Computed values

compound  symmetry  system  method  remark  result
trigonal WTa3Si2C6  P3m1, trigonal  -  r²SCAN+rVV10  -  density of states N(E) averaged over approximately EF ± 0.4 eV 0.350 states/eV per atom
orthorhombic Cu7Pt5  Cmmm, orthorhombic  -  DFT-LDA  -  density of states N(E) averaged over approximately EF ± 0.4 eV 0.628 states/eV per atom
La2Y3PdPt  P-1  +1.5% biaxial strain in the (001) plane  r2SCAN meta-GGA  -  density of states N(E) averaged over approximately EF ± 0.4 eV 1.142 states/eV per atom; strain energy 2.987 meV atom⁻¹; mean biaxial stress (tension positive) 1.049 GPa
monoclinic Ni8CoFe2  C2/m, monoclinic  -  BEEF-vdW  -  density of states N(E) averaged over approximately EF ± 0.4 eV 1.011 states/eV per atom; spin polarisation of the electronic states near the Fermi level -58.13 %; maximum site-projected spin moment 2.711 μ_B
orthorhombic Pt4Y3As4  Immm, orthorhombic  -  HSEsol  -  density of states N(E) averaged over approximately EF ± 0.4 eV 0.263 states/eV per atom
hexagonal In4AuPdLa12  P-62m, hexagonal  (0001) in-plane biaxial strain of -0.75%  r2SCAN meta-GGA  -  density of states N(E) averaged over approximately EF ± 0.4 eV 1.172 states/eV per atom; strain energy 0.537 meV atom⁻¹; mean biaxial stress (tension positive) -0.417 GPa
hexagonal Al6Ga2Fe  P-62m, hexagonal  parallel spins  PBEsol+SOC  -  density of states N(E) averaged over approximately EF ± 0.4 eV 0.343 states/eV per atom; maximum site-projected spin moment 0.407 μ_B; magnitude of the largest atomic orbital magnetic moment 0.003 μ_B
triclinic V9O17  P-1, triclinic  (001) in-plane biaxial strain of +1.5%  DFT-LDA  doubtful: the cells may differ in a second way, such as a distortion that only some of them made, so their differences needn't come from the stated change  density of states N(E) averaged over approximately EF ± 0.4 eV 0.593 states/eV per atom; maximum site-projected spin moment 1.323 μ_B
tetragonal Ir9Co2Rh  P4/mmm, tetragonal  -  r2SCAN meta-GGA  -  density of states N(E) averaged over approximately EF ± 0.4 eV 1.252 states/eV per atom
monoclinic MoSeTe  Pm, monoclinic  (001) biaxial strain, ε∥ = -1.5%, ε⊥ = 0  r²SCAN+D3(BJ)  -  density of states N(E) averaged over approximately EF ± 0.4 eV 0.264 states/eV per atom; strain energy 6.926 meV atom⁻¹; mean biaxial stress (tension positive) -3.111 GPa
hexagonal Fe2BC  P-6m2, hexagonal  -  r2SCAN meta-GGA  -  density of states N(E) averaged over approximately EF ± 0.4 eV 0.485 states/eV per atom; spin polarisation of the electronic states near the Fermi level 2.40 %; maximum site-projected spin moment 1.088 μ_B
tetragonal MnPdLaGe2  I-4m2, tetragonal  uud state  WC  -  density of states N(E) averaged over approximately EF ± 0.4 eV 0.553 states/eV per atom; spin polarisation of the electronic states near the Fermi level -0.99 %; maximum site-projected spin moment 3.199 μ_B
monoclinic CuGeSiP3  Cm, monoclinic  (100) biaxial strain, ε∥ = -2.25%, ε⊥ = 0  DFT (PBEsol)  -  density of states N(E) averaged over approximately EF ± 0.4 eV 0.192 states/eV per atom; strain energy 13.62 meV atom⁻¹; mean biaxial stress (tension positive) -5.437 GPa
rhombohedral Sc8Ge4N  R-3m, rhombohedral  at 5 GPa  mTASK  doubtful: the average over energy may be far from the value at the Fermi level itself, and can even change the other way  density of states N(E) averaged over approximately EF ± 0.4 eV 0.729 states/eV per atom
CrAs2  Pnnm  spins 90° spiral  vdW-DF-cx  -  density of states N(E) averaged over approximately EF ± 0.4 eV 0.509 states/eV per atom; maximum site-projected spin moment 1.892 μ_B; magnetic energy difference ΔE vs. the FM-start calculation 41.81 meV per Cr atom
tetragonal SnPu3  P4mm, tetragonal  -  r2SCAN meta-GGA  -  density of states N(E) averaged over approximately EF ± 0.4 eV 1.742 states/eV per atom; maximum site-projected spin moment 5.434 μ_B
TaNb6WC4  P3m1  at 8 GPa  r2SCAN meta-GGA  -  density of states N(E) averaged over approximately EF ± 0.4 eV 0.380 states/eV per atom
tetragonal Co4Si  I4/m, tetragonal  FM spin arrangement  WC  -  density of states N(E) averaged over approximately EF ± 0.4 eV 1.306 states/eV per atom; spin polarisation of the electronic states near the Fermi level -42.61 %; maximum site-projected spin moment 1.186 μ_B
tetragonal WNb  P4/nmm, tetragonal  -  DFT (PBEsol)  -  density of states N(E) averaged over approximately EF ± 0.4 eV 0.649 states/eV per atom
monoclinic SnAlPd2  P2_1/c, monoclinic  uniaxially strained by -2.4% along [001]  HSE06 hybrid DFT  -  density of states N(E) averaged over approximately EF ± 0.4 eV 0.217 states/eV per atom; σ (uniaxial, tension positive) -2.640 GPa
Si9C7  P3m1  at 4 GPa  MN15-L  -  density of states N(E) averaged over approximately EF ± 0.4 eV 0.166 states/eV per atom
monoclinic Mg4CaSr5Ba6  C2/m, monoclinic  (010) in-plane biaxial strain of -1%  DFT (PBEsol)  -  density of states N(E) averaged over approximately EF ± 0.4 eV 1.253 states/eV per atom; mean biaxial stress (tension positive) -0.193 GPa
rhombohedral Al5Co2  R-3m, rhombohedral  treated as non-magnetic  r2SCAN meta-GGA  -  density of states N(E) averaged over approximately EF ± 0.4 eV 0.635 states/eV per atom
Zr2Nb2AlGa  Imma  -  r2SCAN meta-GGA  -  density of states N(E) averaged over approximately EF ± 0.4 eV 0.819 states/eV per atom; relative energy vs. P4/nmm ordering 2.762 meV atom⁻¹
HfTa2AlC4  P1  P1 order with 58% unlike pairs  DFT (PBEsol)  -  density of states N(E) averaged over approximately EF ± 0.4 eV 0.187 states/eV per atom; relative energy vs. C2/m ordering 5.037 meV atom⁻¹
rhombohedral Al9PdAg5  R3, rhombohedral  (10-10) in-plane biaxial strain of +3.6%  r2SCAN meta-GGA  -  density of states N(E) averaged over approximately EF ± 0.4 eV 0.278 states/eV per atom; strain energy 21.28 meV atom⁻¹; mean biaxial stress (tension positive) 4.912 GPa
orthorhombic ZnPt2Fe  Pmmm, orthorhombic  parallel spins  optPBE-vdW  -  density of states N(E) averaged over approximately EF ± 0.4 eV 0.659 states/eV per atom; spin polarisation of the electronic states near the Fermi level -57.99 %; maximum site-projected spin moment 3.068 μ_B
orthorhombic MoFeO4  Cmcm, orthorhombic  in the CuMoO4 lattice  r2SCAN meta-GGA  -  density of states N(E) averaged over approximately EF ± 0.4 eV 0.286 states/eV per atom; spin polarisation of the electronic states near the Fermi level -98.82 %; maximum site-projected spin moment 3.631 μ_B
tetragonal Co2WNb2Ti  I4mm, tetragonal  -  r2SCAN meta-GGA  -  density of states N(E) averaged over approximately EF ± 0.4 eV 1.041 states/eV per atom
trigonal SnVTa2Se8  P3m1, trigonal  uniaxially strained by -2% along [11-20]  rev-vdW-DF2  -  density of states N(E) averaged over approximately EF ± 0.4 eV 0.522 states/eV per atom; spin polarisation of the electronic states near the Fermi level 25.12 %; maximum site-projected spin moment 1.208 μ_B; strain energy 3.306 meV atom⁻¹; σ (uniaxial, tension positive) -2.208 GPa
trigonal SnV2O6  P-31m, trigonal  treated as non-magnetic  LAK  -  density of states N(E) averaged over approximately EF ± 0.4 eV 0.714 states/eV per atom
VPt3Se4Te4  P3m1  no spin  vdW-DF2  -  density of states N(E) averaged over approximately EF ± 0.4 eV 0.529 states/eV per atom